DFT results

[DFT (PBEsol)] hydroxylated α-cristobalite SiO2(101) (single silanols, 4.9 OH/nm²), band of the skeletal bend at CH bonded to two C and Hf (mixed with the bend of CH bonded to two C and Hf; skeletal bend at Hf bonded to 10 C, Cl and O; the higher in wavenumber of 2 such; 4 modes per cell) at the reacting site before the step O-Hf(C5H5)2Cl* + H2O → O-Hf(C5H5)2(OH)* + HCl (earlier: HfCp2Cl2 binds at O-H and loses Cl as HCl), 1.6 nm² surface cell (remark: such values missed their lab check in r2SCAN+rVV10): intensity-weighted mean harmonic frequency = 828 cm^-1